First-principles data

FeTi5Sb2 (I4/mcm), (100) face, outermost layer Ti, subsurface Sb | r²SCAN | vacuum work function: 4.0 eV
GaSrGe (P63/mmc), (10-10) face, outermost layer 0.5 Sr (out of 2 Sr), subsurface Ga (out of GaGe), Ge (out of GaGe), 1.5 Sr (out of 2 Sr) and GaGe | r²SCAN | shift of the outer Sr atoms toward the vacuum, relative to the slab midplane: 0.00 Å
RuYSi (Pnma), (100) face, outermost layer Y, subsurface Ru | r²SCAN | vacuum work function: 2.6 eV
BeLiKF4 (P63), (10-10) face, outermost layer F, subsurface 2 K, from the bulk band edges | r²SCAN | E_vac − E_CBM: 0.2 eV
CsCN7 (P212121), (111) face, outermost layer half a plane of N, subsurface half a plane of N, CN (out of CN2), CsN (out of CsN2) and 2 N, from the bulk band edges | r²SCAN | ionization potential: 6.2 eV
PtZrGe (Pnma), dilute P solute | r²SCAN (remark: it replaces Ge) | solution enthalpy at the solid solubility limit: 0.29 eV | solute misfit volume: -3.6 Å³ per solute atom
Mo3B2 (P4/mbm), (201) face, outermost layer B, subsurface Mo | r²SCAN | surface energy γ: 2.8 J/m2
Al3Ca2Si4 (Cmc21), (101) face, outermost layer Ca, subsurface Si | r²SCAN | vacuum work function: 3.6 eV